HSE predicts that Ca on Al's site next to a vacancy of Al in α-Al2O3 (R-3c) (charge -3, spin 1/2, about C1 symmetry, nucleus: Ca with 6 O at 2.07 to 2.35 Å, part of the defect, 2.07 Å from the atom with the most spin) has a ⁴³Ca quadrupolar coupling constant C_Q of -4.01 MHz, an EFG asymmetry (V_xx − V_yy)/V_zz of 0.61, a spin density integrated over the atom's Voronoi cell of 0.016 electrons, a spin-up minus spin-down s occupation in the atom's PAW sphere of 0.005 electrons, an atomic p spin population ρ_p (PAW sphere) of 0.007 electrons and an integrated d spin density inside the atomic PAW sphere of 0.008 electrons.